Calculated properties

1. GeMg2O4 (space group Pnma, No. 62): r2SCAN, without spin-orbit coupling, over all directions electron effective mass 0.40 m₀
2. Al2InN3 (space group Cmc21, No. 36): G0W0@r2SCAN, before the exciton calculated E_g (G0W0, no excitonic correction) 3.91 eV
3. Cd4MgTe5 (space group I-4, No. 82): r2SCAN+rVV10 volume per atom 34.3 Å^3/atom
4. Cd15Be8ZrO24 (space group P1): r2SCAN meta-GGA volume per atom 12.1 Å^3/atom
5. CaCu3Ga2O12Sb2 (space group Pn-3, No. 201): r2SCAN meta-GGA G-modulus 106 GPa, Young's modulus 273 GPa
6. Hf5NSi3 (space group P63/mcm, No. 193), sulfur interstitial (S_i): r2SCAN meta-GGA change in the cell's net magnetic moment due to a single sulfur interstitial 0.00 Bohr magnetons
7. BiNd5Ni2 (space group I4/mcm, No. 140): r2SCAN meta-GGA (remark: 4f levels left out) calculated E_g 0.00 eV
8. Ag3RbTe2 (space group C2/m, No. 12): r2SCAN+rVV10 heat of formation -0.45 eV per atom
9. ZrCrGe2 (space group Pbam): r2SCAN meta-GGA volume per atom 16.6 Å^3/atom
10. Ba3Sr4O7 (space group Immm): r2SCAN+rVV10 heat of formation -2.92 eV per atom
11. O8Pb3V2 (100) surface (space group P21/c, No. 14): r2SCAN meta-GGA E_surf 0.25 J/m^2
12. GeS4Si (112) surface (space group I-4, No. 82): r2SCAN+rVV10 E_surf 0.76 J/m^2
13. N2ScTi2 (103) surface (space group Immm, No. 71): r2SCAN meta-GGA (remark: on (103), next to Sc and Ti) r2SCAN energy of NH3 fragments coadsorbed on neighboring sites -2.41 eV
14. In6Ir4La (110) surface (space group I-42m, No. 121): r2SCAN meta-GGA E_surf 1.03 J/m^2
15. TbNiBi (space group F-43m): r2SCAN meta-GGA mass density 10.56 g cm⁻³, decomposition energy ΔE_d (compound minus competing phases) -23 meV/atom
16. CaRuO4 (space group P-1): r2SCAN meta-GGA maximum magnetic moment on an individual atom 0.80 Bohr magnetons, saturation magnetisation μ_0M_s 0.00 T, energy of the lowest non-ferromagnetic order relative to the ferromagnetic state -17 meV per magnetic atom
17. LaO6PdSb (space group P312, No. 149): r2SCAN meta-GGA energy of the self-trapped electron level below the conduction band edge 1.81 eV, E_ST (electron) 0.79 eV
18. Sc5SiTe5 (space group C2/m, No. 12): DFT (PBEsol) ⟨γ⟩_Wulff 0.52 J/m^2, Wulff area fraction of the main facet family 38 %, flatness of the Wulff polyhedron 1.111, elongation of the Wulff polyhedron 1.15, sphericity of the Wulff shape 0.83, E_f of a 5 nm nanoparticle -1.040 eV per atom
19. LaZn2Al2 (space group I4/mmm), (100) surface: r2SCAN meta-GGA WF 3.94 eV
20. Cs2AgVS4 (space group Fddd): r2SCAN+rVV10 G-modulus 7 GPa, Young's modulus 19 GPa
21. Au5Pd6Zr (space group Cmmm, No. 65): r2SCAN meta-GGA mean E_vac for a set of vacancies 1.11 eV
22. CaMn4O8 (space group P-1, No. 2): r2SCAN+U maximum magnetic moment on an individual atom 3.29 Bohr magnetons, saturation magnetisation μ_0M_s 0.00 T, energy of the lowest non-ferromagnetic order relative to the ferromagnetic state -25 meV per magnetic atom
23. S5SbSc6 (space group C2/m, No. 12): r2SCAN meta-GGA volume per atom 19.0 Å^3/atom
24. Br6CrTi (space group P-31c, No. 163): r2SCAN+U+rVV10 G-modulus 10 GPa, Young's modulus 26 GPa
25. As2GeTe4 (space group R-3m, No. 166): r2SCAN+rVV10 G-modulus 28 GPa, Young's modulus 69 GPa
26. RbMo3Te3 (space group P63/m), (10-10) surface: r2SCAN+rVV10 WF 3.03 eV
27. AlNi2Tb (0001) surface (space group P63/mmc, No. 194), treated as non-magnetic: r2SCAN meta-GGA E_surf 1.42 J/m^2
28. AlRh6Ti5 (100) surface (space group Immm, No. 71): DFT-LDA WF 4.61 eV
29. Ag23F8LiS8 (01-1) surface (space group P1, No. 1): r2SCAN meta-GGA E_surf 0.34 J/m^2
30. ErKTe2 (space group R-3m, No. 166): r2SCAN meta-GGA K_0 31 GPa
31. C2K2O4 (space group Pbam, No. 55): r2SCAN meta-GGA mass density 2.43 g cm⁻³, decomposition energy ΔE_d (compound minus competing phases) 33 meV/atom, cohesive energy (E_coh) 5.22 eV per atom
32. HfZrO4 (space group P-4m2): HSE06 hybrid DFT calculated E_g 5.96 eV